amorphous InGaZnO4 quenched at 3 K/ps, O atom (neighbours Zn at 2.00 Å (which has 4 O), In at 2.24 Å (6 O), In at 2.25 Å (6 O), In at 2.26 Å (6 O); 2.58 Å from the defect) at interstitial H (charge 0; as H on metal; nearest metals Zn at 1.8 Å, Zn at 1.9 Å, In at 2.5 Å, Ga at 2.8 Å and Zn at 3.4 Å) | LAK on r2SCAN geometries (remark: a learned potential made the glass; the structure isn't a minimum in HSE06; this form is never the stable one in HSE06) | isotropic ¹⁷O hyperfine coupling -27.6 MHz | principal ¹⁷O hyperfine value (smallest in size) -12.0 MHz | principal ¹⁷O hyperfine value (middle in size) -12.3 MHz | principal ¹⁷O hyperfine value (largest in size) -58.4 MHz